## MgSrSi4 (No. 191)
LDA results
N(E) within ~0.2 eV of EF: 0.463 states/eV per atom

## L12 Pt3Ti (No. 221), uniaxial [110] strain of -3%, laterally clamped
r2SCAN results
remark: doubtful
N(E) within ~0.2 eV of EF: 0.387 states/eV per atom
average vF: 2.767 10⁵ m/s

## TiV2Si2C5 (No. 156)
mBEEF results
remark: doubtful: the average over energy may be far from the value at the Fermi level itself, and can even change the other way
N(E) within ~0.2 eV of EF: 0.381 states/eV per atom

## Sn3Ge2Si3 (No. 156), at p = 3 GPa
PBEsol results
N(E) within ~0.2 eV of EF: 0.186 states/eV per atom

## Hf5Ag3 (P4/mmm), on the lattice of Hf5Pd3
LDA results
N(E) within ~0.2 eV of EF: 0.725 states/eV per atom

## Al3Fe4Ge (No. 123)
TM results
N(E) within ~0.2 eV of EF: 0.921 states/eV per atom
spin polarisation of the electronic states near the Fermi level: -57.73 %
largest atomic spin magnetic moment: 0.709 μB

## AlRh6Zr (No. 123), (001) biaxial strain, ε = +1%
r2SCAN results
N(E) within ~0.2 eV of EF: 0.736 states/eV per atom
E_strained − E_unstrained: 2.391 meV atom⁻¹
mean in-plane stress (negative in compression): 2.759 GPa

## WNb6Si (No. 200), in the V6WSi lattice
HSEsol results
N(E) within ~0.2 eV of EF: 0.413 states/eV per atom

## Fe4RuZr5 (No. 123), in the Ti5RuFe4 lattice
r2SCAN results
N(E) within ~0.2 eV of EF: 0.405 states/eV per atom

## Fe5CoRh2 (I4/mmm), -2.25% biaxial strain in the (001) plane, other dimensions held
PBEsol results
N(E) within ~0.2 eV of EF: 0.775 states/eV per atom
spin polarisation of the electronic states near the Fermi level: -45.55 %
largest atomic spin magnetic moment: 2.805 μB
E_strained − E_unstrained: 19.81 meV atom⁻¹
mean in-plane stress (negative in compression): -11.56 GPa

## FeCrSi2 (No. 225)
OFR2 results
N(E) within ~0.2 eV of EF: 1.025 states/eV per atom
average vF: 2.342 10⁵ m/s
spin polarisation of the electronic states near the Fermi level: -74.68 %
largest atomic spin magnetic moment: 1.082 μB

## CrWZrC (No. 187)
LDA results
N(E) within ~0.2 eV of EF: 1.016 states/eV per atom

## Si5C3 (P-4m2), at 1.5 GPa
PBEsol results
remark: doubtful
N(E) within ~0.2 eV of EF: 0.237 states/eV per atom

## antiperovskite InLa3N, (001)-plane biaxial strain: +4.5%, cell clamped out of plane
PBEsol results
N(E) within ~0.2 eV of EF: 0.545 states/eV per atom
E_strained − E_unstrained: 50.91 meV atom⁻¹
mean in-plane stress (negative in compression): 6.302 GPa

## Al4V5 (No. 139)
MVS results
N(E) within ~0.2 eV of EF: 0.541 states/eV per atom

## Cr5Nb (No. 65)
revTPSS results
N(E) within ~0.2 eV of EF: 0.635 states/eV per atom

## AgAuMg (No. 107)
PBEsol results
N(E) within ~0.2 eV of EF: 0.298 states/eV per atom
average vF: 11.64 10⁵ m/s

## Ga2ZnCuSc4 (No. 166)
PBEsol results
N(E) within ~0.2 eV of EF: 0.774 states/eV per atom

## Sc2MgGe2 (No. 127), shear strain of +0.75% between the [001] and [110] directions
PBEsol results
N(E) within ~0.2 eV of EF: 0.347 states/eV per atom
E_strained − E_unstrained: 0.269 meV atom⁻¹
shear stress component: 0.616 GPa

## AlTi5ZrAs2 (No. 38)
r2SCAN+SOC results
N(E) within ~0.2 eV of EF: 0.400 states/eV per atom

## Y6PdIn2 (P-62m), +2.4% shear strain between [1-100] and [11-20]
TASK results
N(E) within ~0.2 eV of EF: 1.093 states/eV per atom

## MoRe2Te6 (No. 12), at p = 2 GPa
rev-vdW-DF2 results
N(E) within ~0.2 eV of EF: 0.520 states/eV per atom

## BiSc4Se3 (No. 47), uniaxial [010] strain of +2.4%, laterally clamped
LAK results
N(E) within ~0.2 eV of EF: 0.574 states/eV per atom

## Al3Ni2Co3Ti2 (No. 99)
PBEsol+SOC results
N(E) within ~0.2 eV of EF: 0.819 states/eV per atom
largest atomic spin magnetic moment: 0.868 μB
highest atom-resolved orbital moment mL in absolute value: 0.030 μB

## Ca2CuO3 (Immm), at 15 GPa
HSE06 results
N(E) within ~0.2 eV of EF: 0.082 states/eV per atom

## Ca3CoC4 (C2/m)
r2SCAN results
N(E) within ~0.2 eV of EF: 0.303 states/eV per atom
G_Hill: 33.31 GPa
Hill-averaged Young's modulus: 86.84 GPa
ν (Hill average): 0.304
polycrystalline longitudinal elastic wave velocity vl: 6.184 km/s
shear sound speed (polycrystalline): 3.284 km/s

## Hf2V2SiGe (I4mm)
r2SCAN results
N(E) within ~0.2 eV of EF: 0.464 states/eV per atom

## Mo3Co2Cu3 (R32), on the lattice of Mo3Ir2Cu3
HSE06 results
N(E) within ~0.2 eV of EF: 0.525 states/eV per atom
spin polarisation of the electronic states near the Fermi level: -25.21 %
largest atomic spin magnetic moment: 1.979 μB

## AgCu2ZrSe4 (I-42m)
PBEsol results
N(E) within ~0.2 eV of EF: 0.765 states/eV per atom

## CrBaS2 (No. 129), (001) biaxial strain, ε = -3%
WC results
N(E) within ~0.2 eV of EF: 0.167 states/eV per atom
spin polarisation of the electronic states near the Fermi level: 35.43 %
largest atomic spin magnetic moment: 3.523 μB

## Ir6VSc (No. 123)
LDA results
N(E) within ~0.2 eV of EF: 0.782 states/eV per atom

## CdSnTeSe (No. 123)
LDA results
N(E) within ~0.2 eV of EF: 0.184 states/eV per atom
average vF: 7.460 10⁵ m/s